DFT results

With r2SCAN, we obtain for RbBe4P3 in P4/mmm, no. 123 a formation enthalpy of -0.5 eV per atom.
Calculations on CaHI in P4/nmm with r2SCAN+rVV10 yield a C11 of 78.6 GPa, a C12 of 10.6 GPa, a C13 of 13.0 GPa, a C33 of 23.7 GPa, a C44 of 12.9 GPa and a C66 of 22.5 GPa.
With r2SCAN+rVV10, we obtain for Sr2GeSe4 in P21/m a minimum Ge–Se interatomic distance of 2.34 angstrom and a minimum Sr–Se interatomic distance of 3.11 angstrom.
With r2SCAN+rVV10, we obtain for C14H19N2O2 in Cc an effective mass of holes in the c direction of 15 m_e.
Calculations on Gd3AlO in Pm-3m, no. 221 with r2SCAN yield a minimum Gd–O interatomic distance of 2.39 angstrom and a minimum Gd–Al interatomic distance of 3.38 angstrom.
With r2SCAN, we obtain for La3Ir2Si4 in C2/m a bare plasma frequency ωpl of 3.19 eV, a square root of the mean-square Fermi velocity of 3.70 ×10⁵ m/s, a λ × ρ0 of 19.3 ×10⁻¹⁶ Ω m², an ωp,min of 2.18 eV, an ωp,max of 4.29 eV and a resistivity × MFP along the best axis of 11.6 ×10⁻¹⁶ Ω m².
With r2SCAN+rVV10, we obtain for tribarium diphosphide in P-3m1, no. 164 an electron density-of-states effective mass of 0.64 m_e, a CB effective density of states at 300 K of 1.3e+19 per cm³, an energy separation to the next conduction band of 1.68 eV, a hole effective mass of 0.62 m_e, a density of states effective mass of holes of 0.78 m_e and an effective density of states in the valence band at 300 K of 1.7e+19 per cm³.
With r2SCAN, we obtain for Ti2CrIn in P4/mmm, no. 123 an imaginary part of the interband dielectric function at 0.5 eV of 32, an imaginary part of the interband dielectric function at 0.75 eV of 27, an imaginary part of the interband dielectric function at 1 eV of 23, an imaginary part of the interband dielectric function at 1.25 eV of 23, an imaginary part of the interband dielectric function at 1.5 eV of 25 and an imaginary part of the interband dielectric function at 2 eV of 25.
Calculations on Sr8PtAu2 in C2/m with r2SCAN yield a density of states at the Fermi level with spin-orbit coupling of 0.64 per eV per atom.
Calculations on PdAl4Ge in I41/amd, no. 141 with r2SCAN yield an incompressibility of 96 GPa.
Calculations on K3Cr11S18 in C2/m with r2SCAN yield a magnetic moment of 0.0 Bohr magnetons per atom.
Calculations on BaCuO2(O2) in P-1, no. 2 with r2SCAN yield a C24 of -3.7 GPa, a C25 of 0.4 GPa, a C26 of 13.2 GPa, a C34 of -13.1 GPa, a C35 of 4.2 GPa and a C36 of -14.3 GPa.